Calculated properties

PdAu$_2$Cu$_4$Sn$_5$ (space group P3m1) was studied in r2SCAN+rVV10, where its density of states within about 0.4 eV of the Fermi level equals 0.393 states/eV per atom.
Germanium replacing silicon ($\mathrm{Ge_{Si}}$) (site 7 of 10) in Sn$_2$Si$_5$ (space group P1) (1 in 20) was studied in SCAN, where its density of states within about 0.4 eV of the Fermi level equals 0.086 states/eV per atom.
Within MS-B86bl, bismuth replacing antimony ($\mathrm{Bi_{Sb}}$) in NbSiSb (space group P4/nmm) (1 in 8) is found to have a density of states within about 0.4 eV of the Fermi level of 0.225 states/eV per atom.
Within r²SCAN, Zr$_4$Pd$_3$PtGe$_4$ (space group Pm) is found to have a density of states within about 0.4 eV of the Fermi level of 0.260 states/eV per atom and an energy of mixing from ZrPtGe and ZrPdGe in the Pnma structure of -2.978 meV/atom.